Calculated properties

Compound	Theory	Hirshfeld charge on the W in the first product [e]	Ge-Cl distance (new bond in the second product) [Å]	Ge-Cl Mayer bond order (new bond in the second product)	Hirshfeld charge on the Ge in the second product [e]
WCl₆ + GeH₃ → WCl₅ + GeH₃Cl (abstraction, gas phase)	ωB97X-D3(BJ)	0.51	2.15	1.01	0.33